DFT results

## the reaction CH3CH2OH* → CH3CHOH* + H* on Mo(110) precovered with 1.8 CH2CHCHCH2 per nm², 1.12 nm² cell
RPBE//rev-vdW-DF2 results
forward activation barrier from the adsorbed reactant: 0.82 eV
Ea of the reverse step, with the products adsorbed apart as the reference: 0.98 eV
TS energy shift, covered minus clean surface, gas-referenced: 0.21 eV

## CH₃CH* → CH₂CH* + H* on Ru(10-11)
rev-vdW-DF2 results
remark: this method missed its lab check
forward activation barrier from the adsorbed reactant: 0.36 eV